{"formula": "YSc₂InN", "sg": "P4/mmm, tetragonal", "case": "under uniaxial strain of +0.75% in the [110] direction", "xc": "PET-OMAD-S (machine-learned potential)", "lowest optical phonon at the zone centre (negative if imaginary) [cm⁻¹]": 111.7}
{"formula": "SnZrCl₆", "sg": "R3̄, rhombohedral", "xc": "r2SCAN meta-GGA", "lowest optical phonon at the zone centre (negative if imaginary) [cm⁻¹]": 39.54}
{"formula": "TiNbMoP₃", "sg": "R3, rhombohedral", "xc": "r2SCAN meta-GGA", "lowest optical phonon at the zone centre (negative if imaginary) [cm⁻¹]": 199.0}
{"formula": "Y₂CuGa", "sg": "Fm3̄m, cubic", "xc": "HSE06 hybrid DFT", "lowest optical phonon at the zone centre (negative if imaginary) [cm⁻¹]": 78.32}
{"formula": "As3P", "sg": "P-1", "xc": "PET-OMAD-S+D3(BJ) (machine-learned potential)", "lowest optical phonon at the zone centre (negative if imaginary) [cm⁻¹]": 66.28}
{"formula": "BiSBr", "sg": "P21/m", "xc": "DFT-LDA", "lowest optical phonon at the zone centre (negative if imaginary) [cm⁻¹]": 38.67}
{"formula": "Pb₄MgS₅", "sg": "R3̄m, rhombohedral", "xc": "HSE06 hybrid DFT", "lowest optical phonon at the zone centre (negative if imaginary) [cm⁻¹]": 31.79}
{"formula": "Na3H2At", "sg": "I4/mmm", "case": "-1% biaxial strain in the (001) plane", "xc": "r2SCAN meta-GGA", "lowest optical phonon at the zone centre (negative if imaginary) [cm⁻¹]": 56.52, "mean electronic relative permittivity": 3.429, "long-wavelength refractive index (mean over directions)": 1.852, "birefringence (extraordinary less ordinary index)": 0.011}
{"formula": "Ca3BAsO3", "sg": "P63/mmc", "xc": "r2SCAN meta-GGA", "lowest optical phonon at the zone centre (negative if imaginary) [cm⁻¹]": 81.96, "mean electronic relative permittivity": 4.744, "long-wavelength refractive index (mean over directions)": 2.178, "birefringence (extraordinary less ordinary index)": -0.124}
{"formula": "MnPbAl₂", "sg": "I4/mmm, tetragonal", "xc": "DFT-LDA", "lowest optical phonon at the zone centre (negative if imaginary) [cm⁻¹]": 39.79}
{"formula": "CsRhTe2", "sg": "R-3m", "xc": "DFT (PBEsol)", "lowest optical phonon at the zone centre (negative if imaginary) [cm⁻¹]": 53.77}
{"formula": "Ta2Sn", "sg": "P63/mmc", "case": "on the lattice of Ta2Al", "xc": "DFT (PBEsol)", "lowest optical phonon at the zone centre (negative if imaginary) [cm⁻¹]": -84.89}
{"formula": "YbOCl (ytterbium oxychloride)", "sg": "R3̄m, rhombohedral", "case": "P = 4 GPa", "xc": "r2SCAN+D3(BJ)", "lowest optical phonon at the zone centre (negative if imaginary) [cm⁻¹]": 82.40}
{"formula": "NiB₂", "sg": "P6₃/mmc, hexagonal", "xc": "HSEsol", "lowest optical phonon at the zone centre (negative if imaginary) [cm⁻¹]": 224.6}
{"formula": "MgGaBi", "sg": "F4̄3m, cubic", "xc": "WC", "lowest optical phonon at the zone centre (negative if imaginary) [cm⁻¹]": 62.88}
{"formula": "Cs2TeI6", "sg": "Fm-3m", "xc": "DFT (PBEsol)", "lowest optical phonon at the zone centre (negative if imaginary) [cm⁻¹]": 12.63}